| Formula | Space group | Method | Result |
|---|---|---|---|
| Ba2Ni2Ga | R-3m | r2SCAN+rVV10 | Im ε_inter at ħω = 3 eV 8.1; Im ε_inter at ħω = 5 eV 4.1 |
| La2Ni3IrSn4 | P-4m2 | r²SCAN | absolute value of the spin moment μ_S at the Ir site (SOC included) 0.20 Bohr magnetons; total spin moment (SOC included) 0.75 μB per formula unit |
| RbKS2 | P-62m | r2SCAN+rVV10 | shortest S–S distance 2.13 Å; distance between the nearest potassium and sulfur atoms 3.17 Å; distance between the nearest rubidium and sulfur atoms 3.29 Å |
| Na2BeBr4 | Pnma | r2SCAN+rVV10 | energy spacing of the two uppermost valence bands 0.00 eV |